Calculated properties

DFT (LDA) run on C2H6Cl5TaTe [Cmc21], at 3 GPa finished: hole mass (harmonic mean over directions) = 1.268 m_e
SCAN run on monoclinic NbTe₂, +0.75% [010] uniaxial strain finished: density of states within about 0.2 eV of the Fermi level = 0.409 states/eV per atom
DFT (LDA) run on BiAlB₂O₆ [C2] finished: mean electron effective mass = 0.84 m_e
MACE-MPA-0 (machine-learned potential) run on CaSnTeO₆ [P312], uniaxial ε_[11̄00] = +3%, ε⊥ = 0 finished: energy relative to the unstrained cell = 8.367 meV/atom, uniaxial stress, positive in tension = 6.230 GPa
MACE-MPA-0 (machine-learned potential) run on BaCaAl₂O₅ [Cm] finished: formation energy = -2.99 eV/atom
OFR2 run on Ti₁₅Al₆Bi₂As [Fmmm] (remark: doubtful: it includes the strain energy of another functional's geometry) finished: formation energy = -0.35 eV/atom
hybrid DFT (HSE06) run on Sc₂RePt₃Si₄ [P4̄m2] finished: density of states within about 0.2 eV of the Fermi level = 0.293 states/eV per atom
DFT-PBEsol run on Na₂CN₂ [C2/m], under biaxial strain of +1% in the (001) plane finished: calculated band gap = 3.14 eV